According to HSE06 hybrid DFT, monoclinic RbK2TlCl4 [#10] has a computed E$_g$ (direct) of 5.16 eV, a computed fundamental gap including spin–orbit effects of 4.87 eV and a computed spin-orbit-corrected direct band-gap energy of 4.91 eV.